Mg2ZnPN (space group P4/mmm) by a calculation of effective masses (r²SCAN on HSE06's structure, without spin-orbit coupling) → ⟨mh*⟩ 0.37 m_e, conduction-band density of states effective mass 0.18 m_e, smallest principal value of the conduction-band effective mass tensor 0.18 m_e, heaviest principal electron mass 0.19 m_e, energy of the next band above the CBM at the same k-point, relative to the CBM 3.27 eV, hole DOS mass 1.62 m_e